## Ca3Pd4Ga4 [I-43m]
r²SCAN results
volume: 21 Å³ per atom